Calculated properties

Task: estimate the LDA result for a tellurium substitutional on selenium in a sheet of CoSe (1/18 substitution) (remark: doubtful: it includes the strain energy of another functional's geometry).
Answer: substitutional energy 0.58 eV

Q: What does r2SCAN give for a tin substitutional on gallium (site 5 of 6) in Ga6N4PAs (P3m1) (1/18 substitution)?
A: The substitutional energy is 1.84 eV.

Task: estimate the r2SCAN+SOC result for an antimony substitutional on hafnium in rock-salt HfN (1/27 substitution).
Answer: substitutional energy 7.71 eV

Q: What does PBEsol give for a cobalt substitutional on zinc (site 2 of 3) in Sn3Zn4AuSr2 (C222) (1/12 substitution)?
A: The substitutional energy is 0.56 eV.

Task: estimate the PBEsol result for an antimony substitutional on arsenic in CoAsS (P213) (1/8 substitution).
Answer: substitutional energy 0.58 eV

Q: What does MACE-MPA-0+D3(BJ) (machine-learned potential) give for As substituting for S (site 4 of 5) in Zr2Sn2S5Se3 (P3m1) (1 in 20)?
A: The substitutional energy is 2.28 eV.

Q: What does TM give for a chromium substitutional on iron in AlFe2Ge (Fm-3m) (1/16 substitution) (remark: doubtful: it includes the strain energy of another functional's geometry)?
A: The substitutional energy is 0.58 eV.

Q: What does MACE-MPA-0 (machine-learned potential) give for a mercury substitutional on gold in Bi6AuPd3Sb2 (R-3) (1/4 substitution)?
A: The substitutional energy is 0.75 eV.

Task: estimate the rVV10 result for a tantalum substitutional on platinum (site 2 of 2) in Pt3VTe8 (P-3m1) (1/9 substitution).
Answer: substitutional energy 1.42 eV

Task: estimate the r2SCAN+SOC result for Rh substituting for Al (site 2 of 2) in D022 VAl3 (I4/mmm) (1 in 27).
Answer: substitutional energy -0.28 eV

Q: What does r2SCAN+SOC give for a niobium substitutional on molybdenum in Ru5Mo (Amm2) (1/6 substitution) (remark: doubtful: it includes the strain energy of another functional's geometry)?
A: The substitutional energy is -0.21 eV.

Task: estimate the LDA result for Sb substituting for Si in MgCu2SiS2Se2 (Fmm2) (1 in 4) (remark: doubtful: it includes the strain energy of another functional's geometry).
Answer: substitutional energy 2.26 eV

Q: What does BLYP give for an indium substitutional on niobium in AlB2-type NbB2 (P6/mmm) (1/8 substitution) (remark: doubtful: it includes the strain energy of another functional's geometry)?
A: The substitutional energy is 5.57 eV.

Q: What does r2SCAN give for P substituting for B in Ta2FeB2 (P4/mbm) (1 in 12)?
A: The substitutional energy is 0.48 eV.

Q: What does PBEsol give for Zn substituting for Li in KLi2As (Pmmn) (1 in 32)?
A: The substitutional energy is 1.29 eV.

Task: estimate the HSE06 result for a strontium substitutional on sodium in SnAgBaNaSe4 (I-4) (1/4 substitution) (remark: doubtful: it includes the strain energy of another functional's geometry).
Answer: substitutional energy -0.36 eV

Q: What does optB86b-vdW give for a bismuth substitutional on cadmium in monteponite (CdO) (1/16 substitution) (remark: doubtful: it includes the strain energy of another functional's geometry)?
A: The substitutional energy is 0.17 eV.

Q: What does r2SCAN give for a nitrogen substitutional on oxygen (site 2 of 2) in a sheet of MoO2Cl2 (1/8 substitution)?
A: The substitutional energy is 4.63 eV.

Task: estimate the HSE06 result for a lutetium substitutional on magnesium (4-fold site) in Mg3BN3 (P4/mmm) (1/12 substitution) (remark: doubtful: it includes the strain energy of another functional's geometry).
Answer: substitutional energy -0.84 eV

Q: What does PET-OMAD-S (machine-learned potential) give for a lithium substitutional on silver in Ag2Pd9Nb (P4/mmm) (1/4 substitution)?
A: The substitutional energy is -0.89 eV.

Q: What does PBEsol give for Al substituting for Ni in L12 PtNi3 (Pm-3m) (1 in 24)?
A: The substitutional energy is -1.94 eV.

Q: What does r2SCAN give for a carbon substitutional on phosphorus (site 2 of 2) in ordered NbAs0.5P0.5 (C2) (1/9 substitution)?
A: The substitutional energy is 2.79 eV.

Q: What does r2SCAN give for a gallium substitutional on germanium (5-fold site) in Pd4La3Ge4 (C2/m) (1/12 substitution)?
A: The substitutional energy is 0.08 eV.

Q: What does MACE-MPA-0 (machine-learned potential) give for Ag substituting for Sn in chalcopyrite CdSnP2 (I-42d) (1 in 8)?
A: The substitutional energy is 1.41 eV.

Task: estimate the HSE06 result for a chromium substitutional on ruthenium in Al3Ru2 (I4/mmm) (1/10 substitution).
Answer: substitutional energy 1.66 eV

Task: estimate the PET-OMat-S (machine-learned potential) result for an indium substitutional on platinum in MnP-type PtSi (1/16 substitution).
Answer: substitutional energy 3.25 eV

Task: estimate the PET-OMAD-S+D3(BJ) (machine-learned potential) result for a cadmium substitutional on mercury in HHgOF (P212121) (1/8 substitution).
Answer: substitutional energy -1.70 eV

Q: What does OFR2 give for a phosphorus substitutional on germanium in ordered Ge0.2Si0.8 (I41/a) (1/8 substitution) (remark: doubtful: it includes the strain energy of another functional's geometry)?
A: The substitutional energy is 0.37 eV.

Task: estimate the MS-B86bl result for a tin substitutional on indium in InTe (Fm-3m) (1/16 substitution) (remark: doubtful: it includes the strain energy of another functional's geometry).
Answer: substitutional energy 0.15 eV

Q: What does LDA give for a germanium substitutional on gallium (site 4 of 4) in Ga2S3 (Cm) (1/12 substitution) (remark: doubtful: it includes the strain energy of another functional's geometry)?
A: The substitutional energy is 2.02 eV.

Q: What does r2SCAN give for a platinum substitutional on silver in ZnAg4 (C2/m) (1/24 substitution)?
A: The substitutional energy is -0.54 eV.

Task: estimate the vdW-DF-C09 result for a ruthenium substitutional on iridium in Zn4Ni2Ir (I4/mmm) (1/4 substitution) (remark: doubtful: it includes the strain energy of another functional's geometry).
Answer: substitutional energy 0.42 eV